N on C's site with added H near the interface of nitrided SiO2 on the polar faces of 4H-SiC, 1.4 Å into the 4H-SiC from interface 1 (4H-SiC Si face (0001), SiO2 nitrided)
functional: HISS
remark: one site in one model; its depth differs with its charge; not checked against measurements
binding energy (positive if bound) relative to a free H atom (charge +1 before and after): 0.21 eV
binding energy (positive if bound) relative to a free H atom (Fermi level at the VBM of 4H-SiC): 3.50 eV
binding energy (positive if bound) relative to a free H atom (Fermi level at mid-gap of 4H-SiC): 1.67 eV

V_O–H complex near the m-HfO2(001)/a-SiO2 interface, defect depth 0.7 Å from interface 1, host m-HfO2
functional: HSE06
remark: one site in one model; the defect moves or rebonds away from this site; its rebonding leaves an atom further out short of a bond; includes a wider rearrangement of the stack; not checked against measurements
binding energy (positive if bound) relative to a free H atom (charge 0 before and after): 3.06 eV
binding energy (positive if bound) relative to a free H atom (charge -1 before and after): 3.57 eV
binding energy (positive if bound) relative to a free H atom (Fermi level at the CBM of monoclinic HfO2): 3.08 eV

C_O-H complex near the a-SiO2/a-InGaZnO4 interface, 1.2 Å from interface 1 on the amorphous SiO2 side
functional: HISS
remark: one site in one model; a nearby site is lower; a lower state of another sort isn't counted; includes a wider rearrangement of the stack; the passivant doesn't stay bonded at the defect; not checked against measurements
binding energy (positive if bound) relative to a free H atom (charge +3 before and after): 4.11 eV

H-decorated V_N near the interface between Al2O3 and GaN(0001), d = 0.9 Å into GaN, interface 2: N-polar GaN(000-1)/Al2O3
functional: r2SCAN
remark: one site in one model; the passivant doesn't stay bonded at the defect; an unsure charge correction; not checked against measurements
binding energy (positive if bound) relative to a free H atom (charge +2 before and after): 3.61 eV